Simulation summary

* *HN(CH₃)₂ → *N(CH₃)₂ + *H over Mo(111): harmonic transition-state theory on r2SCAN+rVV10//rev-vdW-DF2 (remark: the same calculation in rev-vdW-DF2 missed its lab check on barriers) log₁₀ of the forward rate constant kf (s⁻¹) at 200 °C 6.4, log₁₀ of the forward rate constant kf (s⁻¹) at 300 °C 7.6, log₁₀ of the forward rate constant kf (s⁻¹) at 400 °C 8.4, common logarithm of the rate constant of the back reaction in s⁻¹ per site, at 300 °C and unit coverages -0.3, log10 of the reaction probability per incident gas molecule at 300 °C 0.0
* surface reaction acac(ads) → CH₃C(O)CHC(CH₂)O(ads) + H(ads) on Ru(0001), acac: acetylacetonate: harmonic transition-state theory on r2SCAN+rVV10//rev-vdW-DF2 (remark: the same calculation in rev-vdW-DF2 missed its lab check on barriers) log₁₀ of the forward rate constant kf (s⁻¹) at 200 °C 13.0, log₁₀ of the forward rate constant kf (s⁻¹) at 300 °C 13.1, log₁₀ of the forward rate constant kf (s⁻¹) at 400 °C 13.1, common logarithm of the rate constant of the back reaction in s⁻¹ per site, at 300 °C and unit coverages 5.7
* *CH₂CNCH → *CHCNCH + *H over Ir(111): harmonic transition-state theory on rev-vdW-DF2 (remark: this method missed its lab check on barriers) log₁₀ of the forward rate constant kf (s⁻¹) at 200 °C 9.6, log₁₀ of the forward rate constant kf (s⁻¹) at 300 °C 10.2, log₁₀ of the forward rate constant kf (s⁻¹) at 400 °C 10.6, common logarithm of the rate constant of the back reaction in s⁻¹ per site, at 300 °C and unit coverages 7.3
* Ta(NH)Cl₂* → TaNCl₂* + H* on the N-terminated ε-TaN(10-11) surface: harmonic transition-state theory on rev-vdW-DF2 (remark: this method missed its lab check on barriers; the barrier may be far too high, as the path may not begin at the reactant's lowest pose) log₁₀ of the forward rate constant kf (s⁻¹) at 200 °C 3.6, log₁₀ of the forward rate constant kf (s⁻¹) at 300 °C 5.3, log₁₀ of the forward rate constant kf (s⁻¹) at 400 °C 6.4, common logarithm of the rate constant of the back reaction in s⁻¹ per site, at 300 °C and unit coverages -1.5
* loss of one Cl atom from adsorbed Al(CH₃)₃Cl to the surface, forming Al(CH₃)₃* and Cl*, on Al-terminated Al₃Ti(110): harmonic transition-state theory on r2SCAN+rVV10//rev-vdW-DF2 (remark: the same calculation in rev-vdW-DF2 missed its lab check on barriers; only an estimate, as no saddle converged) log₁₀ of the forward rate constant kf (s⁻¹) at 200 °C 10.4, log₁₀ of the forward rate constant kf (s⁻¹) at 300 °C 11.0, log₁₀ of the forward rate constant kf (s⁻¹) at 400 °C 11.4, common logarithm of the rate constant of the back reaction in s⁻¹ per site, at 300 °C and unit coverages 8.4
* reaction Ru(acac)(CO)2* → Ru(CO)2* + acac* on Ru/Si-terminated CsCl-type RuSi(110), acac: acetylacetonate: harmonic transition-state theory on RPBE//rev-vdW-DF2 (remark: the saddle is mainly another motion than the bond's breaking) log₁₀ of the forward rate constant kf (s⁻¹) at 200 °C -1.0, log₁₀ of the forward rate constant kf (s⁻¹) at 300 °C 1.5, log₁₀ of the forward rate constant kf (s⁻¹) at 400 °C 3.3, common logarithm of the rate constant of the back reaction in s⁻¹ per site, at 300 °C and unit coverages 3.1
* the reaction SiH3I* → SiH2I* + H* on Si-terminated ZrSi2(021) (axes c < a < b): harmonic transition-state theory on optB88-vdW//rev-vdW-DF2 (remark: the same calculation in rev-vdW-DF2 missed its lab check on barriers) log₁₀ of the forward rate constant kf (s⁻¹) at 200 °C 10.6, log₁₀ of the forward rate constant kf (s⁻¹) at 300 °C 11.0, log₁₀ of the forward rate constant kf (s⁻¹) at 400 °C 11.3, common logarithm of the rate constant of the back reaction in s⁻¹ per site, at 300 °C and unit coverages 0.8, log10 of the reaction probability per incident gas molecule at 300 °C -0.6
* surface reaction cyclo[CH(O)CH₂CH₂CHCHCH](ads) → chd(ads) + O(ads) on Rh(111), chd: 1,3-cyclohexadiene: harmonic transition-state theory on RPBE//rev-vdW-DF2 log₁₀ of the forward rate constant kf (s⁻¹) at 200 °C 6.3, log₁₀ of the forward rate constant kf (s⁻¹) at 300 °C 7.5, log₁₀ of the forward rate constant kf (s⁻¹) at 400 °C 8.5, common logarithm of the rate constant of the back reaction in s⁻¹ per site, at 300 °C and unit coverages 3.4
* SiBr₃CH₃* → SiBr₂CH₃* + Br* on C49 TiSi₂(021) (Si-terminated, a < c < b setting): harmonic transition-state theory on RPBE//rev-vdW-DF2 (remark: the reactant is unbound in this method, so this means little) log₁₀ of the forward rate constant kf (s⁻¹) at 200 °C 3.6, log₁₀ of the forward rate constant kf (s⁻¹) at 300 °C 5.1, log₁₀ of the forward rate constant kf (s⁻¹) at 400 °C 6.2
* *WO(C₂H₅)Cl₃ → *WO(C₂H₄)Cl₃ + *H over W(110): harmonic transition-state theory on RPBE//rev-vdW-DF2 log₁₀ of the forward rate constant kf (s⁻¹) at 200 °C 2.3, log₁₀ of the forward rate constant kf (s⁻¹) at 300 °C 3.9, log₁₀ of the forward rate constant kf (s⁻¹) at 400 °C 5.0
* fragmentation of adsorbed SiI₃N(CH₃)₂ into N(CH₃)₂ and SiI₃ adspecies on Si-terminated TaSi₂(10-12): harmonic transition-state theory on RPBE//rev-vdW-DF2 (remark: only an estimate, as no saddle converged; further bonds break past the saddle; the reactant is unbound in this method, so this means little) log₁₀ of the forward rate constant kf (s⁻¹) at 200 °C 9.8, log₁₀ of the forward rate constant kf (s⁻¹) at 300 °C 10.2, log₁₀ of the forward rate constant kf (s⁻¹) at 400 °C 10.5
* *OCHNCH(O)CO → *OCHNCHCO + *O over Cu(111): harmonic transition-state theory on optB88-vdW//rev-vdW-DF2 (remark: the same calculation in rev-vdW-DF2 missed its lab check on barriers) log₁₀ of the forward rate constant kf (s⁻¹) at 200 °C 3.6, log₁₀ of the forward rate constant kf (s⁻¹) at 300 °C 5.2, log₁₀ of the forward rate constant kf (s⁻¹) at 400 °C 6.3, common logarithm of the rate constant of the back reaction in s⁻¹ per site, at 300 °C and unit coverages 8.1
* reaction Me-amd* → CH3NC(CH3)NCH2* + H* on Al/Co-terminated CoAl(110), Me-amd: N,N'-dimethylacetamidinate: harmonic transition-state theory on r2SCAN+rVV10//rev-vdW-DF2 (remark: the same calculation in rev-vdW-DF2 missed its lab check on barriers; the energy of spin polarization is rev-vdW-DF2's; the program warned about an electronic state; the slab's lower magnetic state isn't used) log₁₀ of the forward rate constant kf (s⁻¹) at 200 °C 9.5, log₁₀ of the forward rate constant kf (s⁻¹) at 300 °C 9.9, log₁₀ of the forward rate constant kf (s⁻¹) at 400 °C 10.1, common logarithm of the rate constant of the back reaction in s⁻¹ per site, at 300 °C and unit coverages 5.4
* surface step CH₂CHCH₂* + O* → CH₂CHCH* + OH* on the (111) face of nickel: harmonic transition-state theory on rev-vdW-DF2 (remark: this method missed its lab check on barriers) 200 °C forward rate constant per site at unit coverages, log10(k/s⁻¹) 1.1, 300 °C forward rate constant per site at unit coverages, log10(k/s⁻¹) 3.2, 400 °C forward rate constant per site at unit coverages, log10(k/s⁻¹) 4.7, common logarithm of the rate constant of the back reaction in s⁻¹ per site, at 300 °C and unit coverages 4.9
* the reaction SiHI2* → SiHI* + I* on Si-terminated Mo3Si(110): harmonic transition-state theory on r2SCAN+rVV10//rev-vdW-DF2 (remark: the same calculation in rev-vdW-DF2 missed its lab check on barriers) log₁₀ of the forward rate constant kf (s⁻¹) at 200 °C 10.5, log₁₀ of the forward rate constant kf (s⁻¹) at 300 °C 10.9, log₁₀ of the forward rate constant kf (s⁻¹) at 400 °C 11.2, common logarithm of the rate constant of the back reaction in s⁻¹ per site, at 300 °C and unit coverages 10.0
* elementary step CH₃CH(CH₃)O* → CH₃C(CH₃)O* + H* on the Al-terminated (110) surface of γ-TiAl: harmonic transition-state theory on optB88-vdW//rev-vdW-DF2 (remark: the same calculation in rev-vdW-DF2 missed its lab check on barriers) log₁₀ of the forward rate constant kf (s⁻¹) at 200 °C -3.6, log₁₀ of the forward rate constant kf (s⁻¹) at 300 °C -0.8, log₁₀ of the forward rate constant kf (s⁻¹) at 400 °C 1.1, common logarithm of the rate constant of the back reaction in s⁻¹ per site, at 300 °C and unit coverages -0.4